DFT results

- Ca2Cu2In (Immm, no. 71), on the lattice of Ba2Cu2In: DFT (PBEsol) lowest zone-centre optic mode frequency (negative when imaginary) 68.46 cm^-1
- Mg4SnGeO8 (F-43m): DFT (PBEsol) lowest zone-centre optic mode frequency (negative when imaginary) 156.8 cm^-1, one-third of the trace of the high-frequency dielectric tensor 3.651, long-wavelength index of refraction (isotropic average) 1.911, refractive index difference n_e − n_o 0.000
- In2Au2Pd (P-3m1, no. 164): DFT (PBEsol) lowest zone-centre optic mode frequency (negative when imaginary) 48.26 cm^-1
- SrBi2Ga2O7 (R32, no. 155), on the lattice of SrBi2Al2O7: r2SCAN meta-GGA lowest zone-centre optic mode frequency (negative when imaginary) -78.43 cm^-1, one-third of the trace of the high-frequency dielectric tensor 3.691, long-wavelength index of refraction (isotropic average) 1.921, refractive index difference n_e − n_o -0.165
- In2Ga2AsP2Sb (P2), at 1.5 GPa: r2SCAN meta-GGA lowest zone-centre optic mode frequency (negative when imaginary) 55.94 cm^-1
- VSb4 (C2/c): PET-OMat-S (machine-learned potential) lowest zone-centre optic mode frequency (negative when imaginary) 52.70 cm^-1
- AuCuGa2Te4 (I-42m, no. 121): r2SCAN meta-GGA lowest zone-centre optic mode frequency (negative when imaginary) 35.52 cm^-1
- TaAsP (P4/nmm, no. 129): DFT (PBEsol) lowest zone-centre optic mode frequency (negative when imaginary) 103.1 cm^-1, ρ_ph(300 K) in the ab plane 27.12 micro-ohm cm, phonon-limited resistivity along the c axis at 300 K 59.26 micro-ohm cm, e-ph coupling constant 0.693, 300 K electron mean free path 4.195 nm
- Pt2IBr3 (P1, no. 1), -3% biaxial strain in the (001) plane, other dimensions held: DFT (PBEsol) lowest zone-centre optic mode frequency (negative when imaginary) 35.48 cm^-1
- Cs2KYCl6 (Fm-3m, no. 225): DFT (PBEsol) lowest zone-centre optic mode frequency (negative when imaginary) -45.87 cm^-1, one-third of the trace of the high-frequency dielectric tensor 2.664, long-wavelength index of refraction (isotropic average) 1.632, refractive index difference n_e − n_o 0.000
- MgZn4Se5 (I-4): r2SCAN meta-GGA lowest zone-centre optic mode frequency (negative when imaginary) 76.26 cm^-1, one-third of the trace of the high-frequency dielectric tensor 5.881, long-wavelength index of refraction (isotropic average) 2.425, refractive index difference n_e − n_o -0.001
- LaYO3 (P-3m1, no. 164), +1% uniaxial strain along [0001]: r2SCAN meta-GGA lowest zone-centre optic mode frequency (negative when imaginary) 69.28 cm^-1, lattice thermal conductivity (κ_xx + κ_yy + κ_zz)/3 at 300 K 3.032 W/(m K), in-plane (⊥ c) lattice thermal conductivity at 300 K 3.104 W/(m K), lattice thermal conductivity κ_L along c at 300 K 2.889 W/(m K), isotropic average of the lattice thermal conductivity tensor at 300 K in the absence of isotopic disorder 3.033 W/(m K)
- Zr4V2CN5 (P3m1, no. 156): PET-OMAD-S (machine-learned potential) lowest zone-centre optic mode frequency (negative when imaginary) 69.63 cm^-1
- NiGaSn (F-43m, no. 216): DFT-LDA lowest zone-centre optic mode frequency (negative when imaginary) 158.2 cm^-1
- KNaCd2Bi2 (P4mm, no. 99), on the lattice of KNaMg2Bi2: HSE06 hybrid DFT lowest zone-centre optic mode frequency (negative when imaginary) 28.26 cm^-1
- La2CoSn (R3m, no. 160), +1.6% biaxial strain in the (11-20) plane: DFT (PBEsol) lowest zone-centre optic mode frequency (negative when imaginary) 79.34 cm^-1